Computed values

HfTi2O6 (Fddd) | r²SCAN | formation energy -3.45 eV per atom